HgSnSe (Cmcm) by hybrid DFT (HSE06) => computed band gap with spin-orbit coupling 0.00 eV
SrIrPdIn₂ intermetallic (P4/nmm) by DFT (r2SCAN) => computed band gap with spin-orbit coupling 0.00 eV
MgZr₆Sb₂ (magnesium zirconium antimonide) (P6̄2m) by DFT (r2SCAN) => computed band gap with spin-orbit coupling 0.00 eV
Co₁₄RhIr intermetallic (P4/mmm) by DFT (r2SCAN) => computed band gap with spin-orbit coupling 0.00 eV
Y₄P₃Te (P6₃/mmc) by DFT (r2SCAN) => computed band gap with spin-orbit coupling 0.00 eV
La₄Bi₂SbP (P2/m) by hybrid DFT (HSE06) => computed band gap with spin-orbit coupling 0.00 eV
La₂Ni₃PtP₄ (lanthanum nickel platinum phosphide) (P4̄m2) by DFT (r2SCAN) => computed band gap with spin-orbit coupling 0.00 eV
Ca3UHf2N6 (C2/m) by DFT (r2SCAN) => computed band gap with spin-orbit coupling 0.00 eV
TaTe3 (Cmcm) by hybrid DFT (HSE06) => computed band gap with spin-orbit coupling 0.00 eV
Ti₅Pt₃O (titanium platinum oxide) (P6₃/mcm) by DFT (r2SCAN) => computed band gap with spin-orbit coupling 0.00 eV
Ba₆Rh₂PdAu intermetallic (R3) by DFT (r2SCAN) => computed band gap with spin-orbit coupling 0.00 eV
TaPd₂Pt₄ intermetallic (C2/m) by DFT (r2SCAN) => computed band gap with spin-orbit coupling 0.00 eV
Ca₂PtGaO₆ (calcium platinum gallium oxide) (P2₁/c) by hybrid DFT (HSE06) => computed band gap with spin-orbit coupling 0.00 eV
pilsenite (Bi₄Te₃) (R3̄m) by hybrid DFT (HSE06) => computed band gap with spin-orbit coupling 0.00 eV
La₆PtIn₂ intermetallic (P6̄2m) by DFT (r2SCAN) => computed band gap with spin-orbit coupling 0.00 eV
Ti₂CrPt intermetallic (Fm3̄m) by DFT (r2SCAN) => computed band gap with spin-orbit coupling 0.00 eV